First-principles data

crystal; symmetry; theory; result
Ba3 P6 Sn4; P2_1/m; r2SCAN+rVV10 shifted to the HSE06 gap; "calculated blueshift of the absorption onset from the bandgap 0.67 eV; energy at which direct absorption first reaches 10 per micrometre 2.35 eV; α at 589 nm (direct transitions only) 3.4 per μm; theoretical maximum power conversion efficiency of a 0.5 μm thick solar cell from direct absorption 16.8 %"
Cu5 Pd2 Pt2; P-1; r²SCAN; "imaginary dielectric function ε_2 (interband only) at 3 eV 11; imaginary dielectric function ε_2 (interband only) at 5 eV 5.4"
dicalcium ferrite; Pnma; r2SCAN+U; "electron effective mass along [100] 5.5 m₀; electron effective mass along [010] 45 m₀"
Na5 S4 Tl1; P2_1/m; r2SCAN shifted to the HSE06 gap; "b-axis refractive index at 589 nm 2.24; refractive index n_c at 589 nm 2.26; refractive index for 589 nm light polarised parallel to the a-axis 2.35"
Co1 Ga1 Ru1 Y2; Imm2; r²SCAN; "principal EFG component V_zz at the Ru site 8.28 ×10²¹ V/m²; EFG asymmetry (Ru) 0.67; abs(C_Q) for Ru 92.1 MHz; highest pure quadrupole resonance frequency of ruthenium 25.7 MHz; principal EFG component V_zz at the Ga site 9.20 ×10²¹ V/m²; EFG asymmetry (Ga) 0.59"
NaPb2PuBr8; P-1; r2SCAN+rVV10 shifted to the HSE06 gap; "refractive index at 589 nm for light polarized at 37° to b 1.92; refractive index n at 37° from [100] (λ = 589 nm) 1.93; refractive index n_c at 589 nm 1.94"
Ge2 Ni4 Zr1; P4_2/mnm; r²SCAN; ΔH_f -0.47 eV per atom
B1 Ba1 Cu2 Se4; I-42m; r²SCAN; "shortest B–Se bond length 2.06 Å; shortest Cu–Se bond length 2.52 Å; shortest Ba–Se bond length 3.15 Å"